crystal; space group; method; average of the 3 shortest interatomic distances from the Sn site [Å]
SnZrS2Te2; Cm; r2SCAN+D3(BJ); 2.665
Sr4CdSnP2As2; Pm; DFT-r2SCAN; 2.716
CsKSn2O3; C2; DFT-r2SCAN; 2.057